Computed values

tmm adsorbed on Hf/N-terminated HfN(100), tmm: trimethylenemethane | optB88-vdW//rev-vdW-DF2 (remark: the same calculation in rev-vdW-DF2 missed its lab check) | formation energy referenced to gas-phase CH4 and H2: 2.09 eV
amorphous In-Ga-Zn-O (In:Ga:Zn = 10:1:1), O atom (neighbours Ga at 1.89 Å (which has 4 O), In at 2.19 Å (5 O), In at 2.20 Å (5 O), In at 2.51 Å (6 O)), defect-free, melt-quenched sample 5, broadened by 1 eV, energy scale aligned to the experimental peak of ZnO | LAK with a full core hole on r2SCAN geometries (remark: such values missed their lab check; a learned potential made the glass) | leading-edge position of the O K-edge XAS at σ_abs = 0.25 Mb: 531.69 eV | O K-edge absorption centroid position in the 528–548 eV window: 538.23 eV | O K-edge XAS peak position (1st of 3 peaks): 533.3 eV | absorption peak position E_peak at the O K edge (peak 2 of 3): 536.9 eV | energy position of peak 3 of 3 in the O K-edge absorption spectrum: 544.7 eV
bare 4H-polytype SiC(11-20), C atom (in CH3In; bonded to 3 H and In) of reacted InMe3 (split into CH3In (on C and Si), CH3 (on Si) and CH3 (on C)), coverage 0.93 × 10¹⁴ cm⁻² | PBEsol ΔSCF on r2SCAN+rVV10 geometries (remark: not checked against measurements; other products may be lower) | ΔEB(C 1s) relative to gas-phase TMIn (C bound to 3 H and In): -0.54 eV
amorphous In-Ga-Zn-O (In:Ga:Zn = 4:1:1), O atom (neighbours Zn at 1.98 Å (which has 4 O), In at 2.05 Å (6 O), In at 2.13 Å (5 O)), defect-free, melt-quenched sample 5, broadened by 1 eV, energy scale aligned to the experimental peak of ZnO | r2SCAN with half a core hole (remark: such values missed their lab check; a learned potential made the glass) | leading-edge position of the O K-edge XAS at σ_abs = 0.25 Mb: 531.19 eV | O K-edge absorption centroid position in the 528–548 eV window: 538.49 eV | O K-edge XAS peak position (1st of 3 peaks): 532.9 eV | absorption peak position E_peak at the O K edge (peak 2 of 3): 538.6 eV | energy position of peak 3 of 3 in the O K-edge absorption spectrum: 541.9 eV
diffusion of the N self-interstitial along the Σ13 (31-40) twin boundary in WC-type TaN | PBEsol (remark: not checked against measurements) | E_segr vs the same defect in bulk TaN (<0 = bound): -5.16 eV
α-Ga2O3 (R-3c) with H on 4.17% of the O sites (2.6×10²¹ cm⁻³), periodic array of neutral dopants, at the undoped r2SCAN lattice, no spin-orbit coupling | r2SCAN (remark: not checked against measurements; its carriers are neither clearly free nor bound) | change in VBM energy due to doping, with the host atom cores as reference: -0.077 eV | unfolded weight at the valence band edge Ev: 86 % | atom-projected weight of H at the valence band edge EV: 0.3 % | host-core-aligned shift of the conduction band minimum (CBM) with doping: 0.324 eV | band-unfolding weight of the CBM state: 89 % | percentage contribution of hydrogen to the conduction band minimum (CBM): 2.8 %
CCHCHCC/CoAl(110) adsorption system (Al/Co-terminated, 13.2 Al/nm² preadsorbed), cell cross-section 0.91 nm^2 | optB88-vdW//rev-vdW-DF2 (remark: the same calculation in rev-vdW-DF2 missed its lab check on clean surfaces; the clean surface was searched harder than the layer) | weakening of adsorption relative to the clean surface (positive if weaker): 0.59 eV
Cd substituting for Al at the Σ7 (321)[-111] symmetric tilt grain boundary in fcc Al, one Cd atom per 0.30 nm² of boundary, pulled along its normal at 0 K with the lateral lattice held, 52-site bicrystal 4.9 Å across at its narrowest with boundaries 14 Å apart | RPBE (remark: not checked against measurements; the boundary with Cd rearranged before its highest stress) | change in peak tensile stress relative to the pristine grain boundary: -24.9 %
wurtzite CdS, Ag at an interstitial site | HSE06 | nearest-neighbour distance dNN of Ag (neighbour: S), charge +1: 2.65 Å
amorphous Ga-Zn oxide (Ga:Zn = 5:1), O atom (bonded to 2 Ga and 1 Zn; 2.77 Å from the defect) at an O vacancy holding one H (charge +1; as H on metal; the missing O was bonded to 2 Ga and 1 Zn; nearest metals Ga at 1.7 Å, Zn at 2.0 Å, Ga at 2.5 Å, Ga at 2.8 Å and Ga at 3.2 Å) | HSE06 on r2SCAN geometries (remark: such values missed their lab check; a learned potential made the glass) | ¹⁷O NMR quadrupolar coupling parameter C_Q: 5.67 MHz
otherwise H-saturated Ge(001)(2×1), reaction I* + H* → HI(g) (recombinative desorption) at facing atoms of two dimer rows (Ge-I and Sn-H), periodic surface cell, 2.56 nm² | HSE06-D3(BJ)//r2SCAN+rVV10 (remark: r2SCAN+rVV10 missed its lab check on barriers; a spin crossing wasn't calculated; its electronic state is in doubt; no saddle was found) | ΔE‡: 2.53 eV | overall energy barrier including desorption (largest rise from any state to a later one): 2.53 eV
CH3O(ads) on Ru(0001) (1.9 CH3C5H4/nm² preadsorbed), cell cross-section 1.59 nm^2 | rev-vdW-DF2 (remark: this method missed its lab check on clean surfaces) | E_f [CH4(g)/H2O(g)/H2(g) reference]: 0.43 eV
Al(CH3)2Cl* → Al(CH3)Cl* + CH3* on Al-terminated Al3Ta(110) with 8.6 CH3 nm⁻² preadsorbed, cell cross-section 1.4 nm^2 | optB88-vdW//rev-vdW-DF2 (remark: the same calculation in rev-vdW-DF2 missed its lab check on clean surfaces' barriers; the layer has a lower arrangement that the search missed; the layer rearranges into a higher form than its reference, and a lower one may exist) | barrier height from the adsorbed reactant to the transition state: 3.25 eV | ETS − E(gas-phase reactant): 2.56 eV
Ni_Si in tetragonal MoSi2(110) (Mo/Si termination, site depth 4.5 Å) | RPBE on rescaled rev-vdW-DF2 geometries (remark: the same calculation in rev-vdW-DF2 missed its lab check on pure metals) | substitution energy E_sub (Ni from FM bulk Ni, Si to bulk Si): 1.69 eV
hydroxylated m-HfO2(-111) surface with terminal OH, bridging OH and H2O coverages of 2.3, 2.3 and 2.3 nm⁻², Cl atom (in Cl3Si; bonded to Si) of reacted SiCl4 (split into Cl3Si (on Hf and O) and Cl (with no bond to the surface)), coverage 0.76 × 10¹⁴ cm⁻² | r2SCAN+rVV10 (remark: other products may be lower) | length of the Cl–Si bond: 2.12 Å | vertical distance above the highest heavy atom of the adsorbate-free surface: 2.3 Å
SiHCl3* → SiCl3* + H* over Si-terminated Mo3Si(110) in the presence of 3.7 N(CH3)2 per nm², cell cross-section 1.35 nm^2 | r2SCAN+rVV10//rev-vdW-DF2 (remark: the same calculation in rev-vdW-DF2 missed its lab check on clean surfaces' barriers; the layer rearranges into a higher form than its reference, and a lower one may exist; the search may have missed a lower arrangement of the layer; any barrier to entering the layer is left out) | ETS − E(gas-phase reactant): 0.14 eV